According to r2SCAN+rVV10, C₂₆H₁₈Se₂ (space group P1̄) (under 2 GPa pressure) (remark: doubtful) has a directional harmonic mean hole mass ⟨1/mh*⟩⁻¹ of 2.918 m₀. At the PBEsol level, AuOSY (space group Cmme) shows a crystal density of 8.116 g cm⁻³, an average nearest-neighbor distance ⟨dNN⟩ of 2.309 Å, a lattice parameter along the a axis of 5.532 Å, a lattice parameter b of 5.542 Å, a length of lattice vector c of 8.915 Å and a mean distance d_avg of the 4 nearest atoms from the Y site of 2.240 Å.